Computed values

SevenNet-l3i5+D3(BJ) (machine-learned potential) run on Cs2TeSOF4 (space group Cm) finished: formation energy = -1.96 eV/atom
PET-OMat-S (machine-learned potential) run on ZrMo3B4 (space group Pmm2) finished: formation energy = -0.58 eV/atom
DFT (r2SCAN) run on ZrTiBSe (space group R3m) finished: basal-plane resistivity due to electron-phonon scattering at 300 K = 30.82 μΩ-cm, phonon contribution to the c-axis resistivity at 300 K = 116.0 μΩ-cm, e-ph coupling constant = 0.417, electron MFP at 300 K = 4.166 nm
DFT-PBEsol run on IrRh5Ni3 (space group P31m) finished: cell volume per atom = 12.7 Å³/atom